Calculated properties

crystal, system, method, remark, result
W(110) whose terrace holds 8.0 F atoms per nm², "etch step *WOF2 + *F → WOF3(g) (the W is an adatom, and takes F from the terrace), 1.13 nm² supercell", RPBE//r²SCAN+rVV10, not checked against measurements; the open-shell product is less sure, reaction energy including product desorption 2.10 eV; E_des(product) 2.29 eV
dissociation of adsorbed H2 into 2 H adatoms on Ru(0001) at a Cp coverage of 1.3 nm⁻², supercell area of 1.59 nm², r²SCAN+rVV10//rev-vdW-DF2, not checked against measurements, reaction energy with each species adsorbed separately -0.76 eV
reaction cyclo[CH(SiH)CHCHCHCH]* → cyclo[CH(Si)CHCHCHCH]* + H* on Si-terminated Mo3Si(110), -, r²SCAN+rVV10//rev-vdW-DF2, not checked against measurements, reaction energy with each species adsorbed separately 0.22 eV
α-AlF3(01-12) with one extra AlF3 formula unit, "ligand transfer F* + HCOOH → HCOO* + HF, which hands HCOO to the added Al atom (originally bonded to 5 F), 1.92 nm² supercell", r²SCAN+rVV10, not checked against measurements; the product has a lower form, energy of the separated products relative to the separated reactants 0.55 eV; E_des(product) 1.63 eV
Si32C16O48H32 model of organosilicate glass (SiCOH) in which one bridge in four is CH2, "reaction Si-C + NH3 → Si-NH2 + H-C of one molecule with one Si-C bond, at a typical Si–C linkage of 1.87 Å, target Si bonded to 2 O and 2 C, leaving C to 2 H and 2 Si, with Si–C–X angles of 109°, 110° and 111°", r²SCAN+rVV10, this method missed its lab check on reaction energies; the glass is a bond-switching model, overall reaction energy from the free gas molecule and guest-free glass to the product (negative if downhill) 0.10 eV
a-SiO2 with an OH site density of 4.1 sites/nm², "reaction O-H* + Mo(NtBu)2(NMe2)2 → O-Mo(NtBu)2(NMe2)* + HNMe2 (Mo(NtBu)2(NMe2)2 = bis(tert-butylimido)bis(dimethylamido)molybdenum) at a full inhibitor layer of bis(dimethylamino)dimethylsilane (bound by SiMe2(NMe2)2 + H* → SiC4H12N* + C2H7N; 2.1 per nm²), surface cell area 1.45 nm²", ωB97M-V//r²SCAN+rVV10, not checked against measurements; one patch of a glass that a learned potential made; the slab has a lower form, "final-state energy with products adsorbed, relative to reactants at infinite separation -0.78 eV; reaction energy to the fully separated products, referenced to the separated reactants -0.08 eV"
dissociation step *cyclo[CH2CH2CHCHCH] → *CpH + *H on the (110) surface of CoAl (Al/Co-terminated), -, rev-vdW-DF2, not checked against measurements, reaction energy with each species adsorbed separately -0.72 eV
the reaction PtCl2(CO)* → PtCl2* + CO* on Si-terminated PtSi(011) (axes b < a < c), -, RPBE//rev-vdW-DF2, this method puts whole depositions too far uphill, reaction energy with each species adsorbed separately 0.45 eV
H/Si(100)-(2×1) at one H per dimer atom, "reaction RuCpEt(CO)2 → Ru(C5H5)Et(CO)* + CO (RuCpEt(CO)2 = dicarbonyl(cyclopentadienyl)(ethyl)ruthenium), surface cell area 1.18 nm²", rev-vdW-DF2//r²SCAN+rVV10, not checked against measurements, "final-state energy with products adsorbed, relative to reactants at infinite separation 0.29 eV; reaction energy to the fully separated products, referenced to the separated reactants 0.44 eV; energy of desorption of the volatile product 0.15 eV"
silicon-rich hydrogenated amorphous silicon nitride (SiN:H) with 13% H (modelled as Si52N56H16), "reaction Si-H + HF → Si-F + H2 of one molecule with one Si-H bond, at one 1.48 Å bond picked as typical, with the attacked Si bonded to 1 H and 3 N, and the leaving H to 1 Si", r²SCAN+rVV10, this method missed its lab check on reaction energies; the glass is a bond-switching model, "E_products − E_reactants (free molecule and empty glass as reactants, byproduct removed to the gas phase) -1.52 eV"
"loss of one H atom from adsorbed CH2NH2 to the surface, forming CHNH2* and H*, on Al-terminated Al3Ta(110)", -, rev-vdW-DF2, not checked against measurements, reaction energy with each species adsorbed separately 1.05 eV
a-Al2O3 with an OH site density of 7.2 sites/nm², "reaction O-H* + BuCHCH2 → O-(BuCHCH2·H)* (BuCHCH2 = 1-hexene), surface cell area 1.11 nm²", HSE06-D3(BJ)//r²SCAN+rVV10, not checked against measurements; one patch of a glass that a learned potential made; the slab has a lower form, "final-state energy with products adsorbed, relative to reactants at infinite separation -1.06 eV"